Simulation summary

LAK with a full core hole on r2SCAN geometries run on low-density a-InGaZnO₄ model with ρ = 5.24 g·cm⁻³, O atom (neighbours Ga at 1.79 Å (which has 4 O), Ga at 1.79 Å (4 O); 2.98 Å from the defect) at an O vacancy (charge +2; the missing O was bonded to 2 In and 2 Zn; nearest metals Zn at 2.3 Å, Zn at 3.1 Å, In at 3.1 Å and In at 3.2 Å) (remark: such values missed their lab check; a learned potential made the glass) finished: shift in the O K-edge absorption threshold with respect to the same atom without the defect = -0.94 eV, O K-edge XANES centroid shift (same atom, with defect minus without) = -0.54 eV